C-type O3Y2, N–N complex (N_O–N_O), charge +1, spin 1/2, about C2 symmetry, nucleus: Y with 4 O at 2.25 Å and 2 N at 2.27 Å, 2.27 Å from the atom with the most spin by HSE06 hybrid DFT (remark: the isotropic part lacks core polarization) => principal ⁸⁹Y hyperfine value (smallest in size) 5.05 MHz, principal ⁸⁹Y hyperfine value (middle in size) 5.63 MHz, principal ⁸⁹Y hyperfine value (largest in size) 5.83 MHz
baddeleyite-type HfO2, Sn–Y complex (Sn_Hf–Y_Hf), charge +1, spin 1, about C1 symmetry, nucleus: Y with 7 O at 2.20 to 2.38 Å, part of the defect, 2.25 Å from the atom with the most spin by HSE06 hybrid DFT (remark: the isotropic part lacks core polarization) => principal ⁸⁹Y hyperfine value (smallest in size) -1.36 MHz, principal ⁸⁹Y hyperfine value (middle in size) -1.79 MHz, principal ⁸⁹Y hyperfine value (largest in size) -5.59 MHz